| crystal | case | theory | remark | result |
|---|---|---|---|---|
| amorphous multicomponent oxide with In, Ga and Zn cations in a mole ratio of 10:1:1 | O atom (bonded to 2 In, 1 Ga and 1 Zn; 2.91 Å from the defect) at an O vacancy holding one H (charge -1; as H on metal; the missing O was bonded to 2 In and 1 Ga; nearest metals In at 1.6 Å, In at 2.1 Å, Ga at 2.4 Å, Zn at 3.6 Å and In at 3.9 Å) | HSE06 on r²SCAN geometries | such values missed their lab check; a learned potential made the glass; it may ionize in a larger cell; metals trap two of the electrons, and in HSE06 such forms are almost never as stable as charge +1 | C_Q(¹⁷O) 2.02 MHz |
| amorphous Ga2O3 | O atom (bonded to 2 Ga; 3.47 Å from the defect) at interstitial H (charge -1; as H on metal; nearest metals Ga at 1.5 Å, Ga at 2.2 Å, Ga at 2.7 Å, Ga at 2.8 Å and Ga at 2.9 Å) | DFT (r2SCAN) | such values missed their lab check; a learned potential made the glass; usually not the lowest form at this charge; the sign means little, as η is near 1 | C_Q(¹⁷O) -5.47 MHz; quadrupolar asymmetry parameter ηQ 0.98 |
| amorphous GaZnO_x (Ga/Zn = 2/1) | O atom (bonded to 2 Ga and 1 Zn; 3.90 Å from the defect) at interstitial H (charge -1; as H on metal; nearest metals Ga at 1.7 Å, Zn at 1.8 Å, Ga at 2.2 Å, Zn at 3.0 Å and Ga at 3.1 Å) | LAK on r²SCAN geometries | such values missed their lab check; a learned potential made the glass; usually not the lowest form at this charge; the sign means little, as η is near 1 | C_Q(¹⁷O) -4.39 MHz |
| amorphous multicomponent oxide with In, Ga and Zn cations in a mole ratio of 1:1:2 | O atom (bonded to 2 In, 1 Ga and 1 Zn; 3.41 Å from the defect) at interstitial H (charge -1; as a hydroxyl; nearest metals Zn at 2.4 Å, Zn at 2.5 Å, Zn at 2.6 Å, Zn at 2.7 Å and In at 2.8 Å) | LAK on r²SCAN geometries | such values missed their lab check; a learned potential made the glass; it may ionize in a larger cell; metals trap two of the electrons, and in HSE06 such forms are almost never as stable as charge +1 | C_Q(¹⁷O) 3.42 MHz |
| amorphous InGaO_x (In/Ga = 3/1) | O atom (bonded to 3 In and 1 Ga; 3.69 Å from the defect) at interstitial H (charge +1; as a hydroxyl; nearest metals Ga at 2.4 Å, In at 2.6 Å, In at 2.7 Å, In at 3.4 Å and In at 3.6 Å) | DFT (r2SCAN) | such values missed their lab check; a learned potential made the glass | C_Q(¹⁷O) -2.48 MHz; quadrupolar asymmetry parameter ηQ 0.66 |
| amorphous In2O3 | O atom (bonded to 4 In; 2.70 Å from the defect) at an O vacancy with one H 2.6 Å away (charge -1; as H on metal; the missing O was bonded to 4 In; the metals nearest to the vacant site are In at 1.8 Å, In at 2.1 Å, In at 2.3 Å, In at 3.0 Å and In at 3.9 Å) | LAK on r²SCAN geometries | such values missed their lab check; a learned potential made the glass; it may ionize in a larger cell; metals trap two of the electrons, and in HSE06 such forms are almost never as stable as charge +1; the sign means little, as η is near 1 | C_Q(¹⁷O) 2.57 MHz |
| amorphous multicomponent oxide with In, Ga and Zn cations in a mole ratio of 3:2:1 | O atom (bonded to 3 In at 2.00 to 2.07 Å), sample 5, generated by quenching, no defect introduced | r²SCAN with semicore states | such values missed their lab check; a learned potential made the glass | C_Q(¹⁷O) 5.97 MHz |
| amorphous InZnO_x (In/Zn = 5/1) | O atom (neighbours In at 2.06 Å (which has 6 O), In at 2.09 Å (5 O), In at 2.11 Å (6 O); 2.67 Å from the defect) at an O vacancy with one H 3.7 Å away (charge -1; as H on metal; the missing O was bonded to 3 In; the metals nearest to the vacant site are In at 1.9 Å, In at 2.0 Å, In at 2.4 Å, In at 2.7 Å and Zn at 4.0 Å) | LAK on r²SCAN geometries | such values missed their lab check; a learned potential made the glass; the structure isn't a minimum in HSE06; it may ionize in a larger cell; metals trap two of the electrons, and in HSE06 such forms are almost never as stable as charge +1 | C_Q(¹⁷O) 3.47 MHz; quadrupolar asymmetry parameter ηQ 0.64 |
| amorphous multicomponent oxide with In, Ga and Zn cations in a mole ratio of 2:3:1 | O atom (neighbours Ga at 1.81 Å (which has 3 O), Zn at 1.95 Å (4 O), In at 2.14 Å (5 O); 1.96 Å from the defect) at an O vacancy holding one H (charge +1; as H on metal; the missing O was bonded to 1 In, 2 Ga and 1 Zn; nearest metals Ga at 1.8 Å, Zn at 2.2 Å, In at 2.4 Å, Ga at 3.1 Å and Zn at 3.5 Å) | DFT (r2SCAN) | such values missed their lab check; a learned potential made the glass; includes a lasting rearrangement of the glass | C_Q(¹⁷O) 5.13 MHz; quadrupolar asymmetry parameter ηQ 0.20 |
| amorphous multicomponent oxide with In, Ga and Zn cations in a mole ratio of 1:3:6 | O atom (bonded to 3 Zn; 3.14 Å from the defect) at an O vacancy (charge +2; the missing O was bonded to 1 Ga and 3 Zn; nearest metals Zn at 2.0 Å, Zn at 2.5 Å, Zn at 2.8 Å, Zn at 2.8 Å and Ga at 3.0 Å) | LAK on r²SCAN geometries | such values missed their lab check; a learned potential made the glass; includes a lasting rearrangement of the glass | C_Q(¹⁷O) 4.96 MHz |
| amorphous InGaO_x (In/Ga = 1/2) | O atom (bonded to 1 In and 2 Ga; 3.34 Å from the defect) at an O vacancy (charge 0; the missing O was bonded to 1 In and 3 Ga; nearest metals Ga at 1.6 Å, Ga at 1.7 Å, Ga at 2.3 Å, In at 2.7 Å and Ga at 3.2 Å) | HSE06 on r²SCAN geometries | such values missed their lab check; a learned potential made the glass | C_Q(¹⁷O) 5.96 MHz |
| amorphous multicomponent oxide with In, Ga and Zn cations in a mole ratio of 2:1:2 | O atom (neighbours Ga at 1.83 Å (which has 4 O), Zn at 1.97 Å (3 O), In at 2.13 Å (4 O); 2.75 Å from the defect) at an O vacancy (charge 0; the missing O was bonded to 2 In and 1 Zn; nearest metals In at 1.7 Å, In at 1.9 Å, Zn at 2.0 Å, Zn at 2.9 Å and Ga at 3.6 Å) | LAK on r²SCAN geometries | such values missed their lab check; a learned potential made the glass; the sign means little, as η is near 1 | C_Q(¹⁷O) -4.62 MHz; quadrupolar asymmetry parameter ηQ 0.90 |